Calculated properties

the barium scandium oxide BaScO<sub>3</sub> (Pm-3m, no. 221) was studied in r2SCAN+rVV10, where its bulk elastic modulus equals 131 GPa.

Within r2SCAN meta-GGA, intermetallic Nd<sub>2</sub>NiRu (P2<sub>1</sub>/m, no. 11) is found to have a bulk elastic modulus of 67 GPa.

Within r2SCAN meta-GGA, Mn2B3 (Cmcm) is found to have a bulk elastic modulus of 171 GPa.

Within r2SCAN+rVV10, Ba4Zr3O10 (I4/mmm) is found to have a bulk elastic modulus of 143 GPa.

Within r2SCAN meta-GGA, the tantalum niobium oxide TaNb<sub>2</sub>O<sub>6</sub> (P4<sub>2</sub>/mnm, no. 136) is found to have a bulk elastic modulus of 243 GPa.

Within r2SCAN+rVV10, NpH<sub>3</sub>CPO<sub>5</sub> (P-1, no. 2) is found to have a bulk elastic modulus of 27 GPa.

the magnesium platinum germanide MgPt<sub>2</sub>Ge (P6<sub>3</sub>/mmc, no. 194) was studied in r2SCAN meta-GGA, where its bulk elastic modulus equals 149 GPa.

HgTeI (C2/m, no. 12) was studied in r2SCAN+rVV10, where its bulk elastic modulus equals 20 GPa.